Calculated properties

compound	case	method	remark	harmonic wavenumber of the lowest mode in the band [cm⁻¹]	ν̃_harm of the band's highest-wavenumber component [cm⁻¹]
α-cristobalite SiO2(101) with 4.9 single silanols per nm²	band of the rock of CH3 bonded to C (the lower in wavenumber of 2 such; 2 modes per cell) at the reacting site after the step O-H* + Hf(MeCp)2Me(OMe) → O-Hf(MeCp)2Me* + MeOH, 1.6 nm² cell	r²SCAN+rVV10	such values missed their lab check in r2SCAN+rVV10; the product may have lower forms	988	994